crystal	symmetry	functional	remark	energy of mixing from CaZnSi and CaCdSi in the P63/mmc structure [meV/atom]
Ca4ZnCd3Si4	Imm2	optB88-vdW	doubtful: it includes the strain energy of another functional's geometry	8.628